gaseous SnH2(OH2), name: aquadihydridotin by ωB97M-V//ωB97X-D3(BJ) -> Sn 5p share of the orbital emptied by vertical ionization 54 %, Sn 5s share of the orbital emptied by vertical ionization 23 %, H 1s share of the orbital emptied by vertical ionization 21 %, root-mean-square radius of the orbital emptied by vertical ionization 1.8 Å
gaseous SnMe(CF3), name: methyl(trifluoromethyl)tin by ωB97M-V//ωB97X-D3(BJ) -> Sn 5p share of the orbital emptied by vertical ionization 42 %, Sn 5s share of the orbital emptied by vertical ionization 22 %, C 2p share of the orbital emptied by vertical ionization 20 %, F 2p share of the orbital emptied by vertical ionization 6 %, root-mean-square radius of the orbital emptied by vertical ionization 1.9 Å
gaseous SnEt2, name: diethyltin by ωB97M-V//ωB97X-D3(BJ) -> Sn 5p share of the orbital emptied by vertical ionization 44 %, C 2p share of the orbital emptied by vertical ionization 25 %, Sn 5s share of the orbital emptied by vertical ionization 18 %, H 1s share of the orbital emptied by vertical ionization 7 %, root-mean-square radius of the orbital emptied by vertical ionization 2.0 Å
gaseous SnMeEt, name: ethyl(methyl)tin by ωB97M-V//ωB97X-D3(BJ) -> Sn 5p share of the orbital emptied by vertical ionization 44 %, C 2p share of the orbital emptied by vertical ionization 26 %, Sn 5s share of the orbital emptied by vertical ionization 20 %, H 1s share of the orbital emptied by vertical ionization 7 %, root-mean-square radius of the orbital emptied by vertical ionization 2.0 Å